Computed values

formula, space group, functional, result, experiment
trigonal Al3Zr3Si2C4, "P-3m1, #164", DFT (LDA), N(E) within ~0.4 eV of EF 0.296 states/eV per atom, -
w-BAs, -, DFT-PBEsol, bulk modulus B 141 GPa, "BAs (cubic, F-43m): bulk modulus 148 GPa"